With DFT (r2SCAN), we obtain for triclinic NaCuHgSiSSe3 [P1] a volume of 24 Å³ per atom.

With DFT (LDA), we obtain for trigonal Hf6N2O [P-31m] a calculated band gap of 0.0 eV.

Calculations on orthorhombic Na2SICl3Br2 [Fmm2] with DFT (LDA) (remark: doubtful: it relaxed to a cell whose proportions differ from the given one's by over 8%) yield a formation energy of -1.0 eV per atom.

Calculations on monoclinic NiPtPd8Bi2 [C2/m] (under 1.5 GPa pressure) with DFT (r2SCAN) yield a lattice constant a of 9.315 Å, a lattice constant b of 8.525 Å, a lattice constant c of 4.898 Å, a density of 13.23 g/cm³, a mean distance to the nearest neighbour of 2.777 Å and a shortest distance from Ni to its first shell of neighbours of 2.770 Å.

With rVV10, we obtain for trigonal PbB2O3F2 [P31m] an electron effective mass of 0.95 electron masses.

With PET-MAD-S 1.6+D3(BJ) (machine-learned potential), we obtain for trigonal In2BSb3 [P3m1] a formation energy of 0.2 eV per atom.

Calculations on monoclinic Sr2CrNbO6 [C2/m] (uniaxial strain ε = +1% along [010]) with hybrid DFT (HSE06) (remark: not the ground state) yield a largest spin moment on one atom of 2.555 μB, an energy relative to the unstrained cell of 1.007 meV/atom and a uniaxial stress, positive in tension of 2.658 GPa.

Calculations on trigonal LiIrSe2 [P-3m1] with hybrid DFT (HSE06) yield a calculated smallest direct gap of 1.809 eV.

With DFT-PBEsol, we obtain for tetragonal YRu2P2 [I4/mmm] (+3.38% shear deformation between [100] and [001]) (remark: without LO-TO splitting) a highest zone-center phonon of 437 cm⁻¹.

Calculations on tetragonal CaZn2Ga4 [I4/mmm] with DFT-PBEsol (remark: without LO-TO splitting) yield a highest zone-center phonon of 301 cm⁻¹.

Calculations on trigonal BaLa2Se3 [P-3m1] with DFT (r2SCAN) yield a volume of 31 Å³ per atom.

Calculations on monoclinic NiAu2Ag [Cm] with EAM (force field) yield a bulk modulus of 150 GPa.

Calculations on monoclinic KHClI [Pm] with DFT (r2SCAN) yield a static dielectric constant of 5.

With AM05, we obtain for tetragonal Ca4SbAs [P4/mmm] a volume of 29 Å³ per atom.

With PET-OMat-S (machine-learned potential), we obtain for tetragonal AgAl4 [I4/mmm] (remark: without LO-TO splitting) a highest zone-center phonon of 299 cm⁻¹.

Calculations on rhombohedral Sc2SnSe [R-3m] with PET-OMat-S (machine-learned potential) yield a bulk modulus of 68 GPa.